First-principles data

The band of the O-H stretch of hydrogen-bonded OH bonded to Si (one mode per cell) at the reacting site before the step O-MoOCl3* + H2O → O-MoOCl2(OH)* + HCl (earlier: MoOCl4 binds at O-H and loses Cl as HCl) on α-cristobalite SiO2(101) with 4.9 single silanols per nm² (1.6 nm² cell) was studied in r2SCAN+rVV10 (remark: not checked against measurements), where its IR intensity per cell from the dynamic dipole normal to the surface equals 130 km/mol.

A surface Si atom (bonded to 3 N, and to Cl of the adsorbate; 0.4 Å below the adsorbate-free surface's top heavy atom) beside intact adsorbed SiHCl3 on bare (0001)-oriented β-Si3N4 surface (coverage 0.67 × 10¹⁴ cm⁻²) was studied in HSE06 ΔSCF on r2SCAN+rVV10 geometries (remark: its lab check passed, but had no case like this; the surface is metastable, as it has a lower form; at best metastable, as a reacted form is lower), where its BE(Si 2p3/2) relative to E_vac of the surface prior to adsorption (single-line experimental calibration) equals 108.43 eV and its ΔBE(Si 2p3/2) vs. the substrate peak equals 1.62 eV.

Lu on the Hf site next to Ti on the Hf site (Lu_Hf–Ti_Hf) in monoclinic hafnium oxide in P2_1/c, monoclinic (charge +2, spin 3/2, about C1 symmetry, nucleus: Hf with 7 O at 2.03 to 2.29 Å, 2.29 Å from the atom with the most spin) was studied in HSE06 (remark: hardly checked against measurements for such a metal; the isotropic part lacks core polarization), where its A_iso(¹⁷⁷Hf) equals -10.4 MHz and its axial part (A∥ − A_iso)/2 of the ¹⁷⁷Hf hyperfine tensor equals -0.14 MHz.

As substituting for Si at the coincidence interface of B20 CoSi(001) with N-terminated TiN(111) (substituting on the most open Si site, one solute atom per 1.15 nm², matched at 6:15 surface cells, rotated by 0°, TiN strained by 1.5% and -2.4%) was studied in r²SCAN (remark: not checked against measurements; an idealized interface, with no sites tried inside the TiN; r2SCAN probably overstates its magnetism; may not be fully relaxed; the host has moments that may be an artifact; the interface was relaxed in a higher electronic state), where its E_seg vs. substitutional solute in bulk CoSi (E_seg < 0: segregation favored) equals -0.54 eV.

Within transition-state theory on PBEsol with r2SCAN+rVV10's prefactor, a single Al adatom at an A step (with a square microfacet) of Os(0001) (remark: the same calculation in r2SCAN+rVV10 missed its lab check on barriers) is found to have an on-terrace surface-diffusion hopping rate per path at 25 °C of 2.4e+09 s⁻¹, an on-terrace surface-diffusion hopping rate per path at 100 °C of 1.1e+10 s⁻¹, an on-terrace surface-diffusion hopping rate per path at 250 °C of 5.8e+10 s⁻¹ and an on-terrace surface-diffusion hopping rate per path at 400 °C of 1.5e+11 s⁻¹.

Within r²SCAN, polar orthorhombic (Pca21) ZrO2 with Mg on 6.25% of the cation sites and Mo on 6.25% of the cation sites (stress-free, one quasi-random Zr28Mg2Mo2O64 cell, uniform polarization reversal with oxygen crossing the cation planes, through Pbcm) (remark: the same calculation in r2SCAN+rVV10 missed its lab check; real films switch at far lower fields) is found to have a forward-switching intrinsic Ec, from the steepest gradient of the energy–polarization path of 13.6 MV/cm and an Ec,int from the path's maximum slope, backward direction of 12.5 MV/cm.

H atom transfer from adsorbed CH3CH(CH3)NH to the Al-terminated Ni2Al3(10-11) surface, leaving CH3CH(CH3)N* was studied in harmonic transition-state theory on r2SCAN+rVV10//rev-vdW-DF2 (remark: the same calculation in rev-vdW-DF2 missed its lab check on barriers), where its log10 of the forward rate constant in s⁻¹ at 200 °C equals -1.9, its log10 of the forward rate constant in s⁻¹ at 300 °C equals 0.8, its log10 of the forward rate constant in s⁻¹ at 400 °C equals 2.7 and its log10 of the backward rate constant in site⁻¹ s⁻¹ at 300 °C and unit coverages equals -1.0.

Within PBEsol + dilute-defect thermodynamics with r2SCAN vibrations, an Al interstitial (Al_i) in PdAl in P2_13, cubic (most stable open-site configuration found, dumbbells excluded) (remark: not checked against measurements) is found to have a lg cd at thermal equilibrium, 400 °C, stoichiometric material, cd per lattice site of -25.7, a base-10 logarithm of the equilibrium number of defects per lattice site at 400 °C in off-stoichiometric material with 0.2 at.% excess aluminum of -21.5 and a base-10 logarithm of the equilibrium number of defects per lattice site at 400 °C in off-stoichiometric material with 0.2 at.% excess palladium of -29.8.